In5Ga2P4As3 (R3m); GGA-PBE; formation energy -0.23 eV per atom
Mg4Zn3O7 (Cm); PBE+D3 (remark: doubtful: it includes the strain energy of another functional's geometry); formation energy -2.15 eV per atom
Ni2PI (R-3m); GGA-PBE; formation energy -0.10 eV per atom
CsCu2Cl3 (Cmcm); GGA-PBE; formation energy -1.00 eV per atom